GaBN2 (space group R3m); GGA-PBEsol; static permittivity: 10.9
Rh5Pt (space group No. 123); GGA-PBEsol; volume: 13.8 Å³/atom
BaPd3Ge (space group No. 74); r²SCAN; elastic Debye temperature: 221.3 K
FeGaI6 (space group Cm), at 1 GPa; rev-vdW-DF2 (remark: doubtful: the gap is so narrow that the bands may be crossed or inverted); calculated band gap: 0.14 eV
Sr3NiSb2O9 (space group No. 164); optB88-vdW; net moment: 0.13 μB/atom
Cd4MgHgSe4Te2 (space group No. 25), under an applied pressure of 3 GPa; r²SCAN0+SOC; calculated smallest direct gap: 1.990 eV
InSiO3 (space group No. 162), uniaxial strain ∥ [1-100]: -3%; HSE; calculated smallest direct gap: 3.663 eV; hole mass (harmonic mean over directions): 0.955 m_e; energy relative to the unstrained cell: 8.124 meV/atom; uniaxial stress, positive in tension: -6.310 GPa
Co3Ga (space group Fm-3m); LDA; density of states within about 0.2 eV of the Fermi level: 1.420 states/eV per atom; mean Fermi velocity: 1.814 10⁵ m/s; spin polarisation near the Fermi level: -65.80 %; largest spin moment on one atom: 1.506 μB
Co3Si (space group Pm-3m); GGA-PBEsol; energy of formation: -0.33 eV/atom
HfTi2Zn2Al2 (space group No. 8), Cm atomic arrangement with 70% mixed pairs; HSE; density of states within about 0.4 eV of the Fermi level: 0.541 states/eV per atom
LaPtSbO6 (space group No. 162); r²SCAN; mean electron mass: 0.65 m_e
Sc2CoCrO6 (space group No. 148); SevenNet-l3i5 (machine-learned potential); lowest optical phonon at the zone centre (negative if imaginary): 181.5 cm⁻¹
Ba4Cu2S5O (space group No. 12); SevenNet-0 (machine-learned potential); volume: 25.9 Å³/atom
TiAl8 (space group No. 139); r²SCAN; lattice constant a: 8.592 Å; lattice constant c: 3.893 Å; density: 3.048 g/cm³; mean distance to the nearest neighbour: 2.791 Å
Co2PtNi3 (space group P3m1), -1.2% biaxial strain in the (0001) plane; WC; density of states within about 0.2 eV of the Fermi level: 1.200 states/eV per atom; spin polarisation near the Fermi level: -71.49 %; largest spin moment on one atom: 1.781 μB; energy relative to the unstrained cell: 5.593 meV/atom; mean in-plane stress, positive in tension: -6.362 GPa
Mo4IrRhCo2 (space group No. 123); HSE; bulk modulus: 304 GPa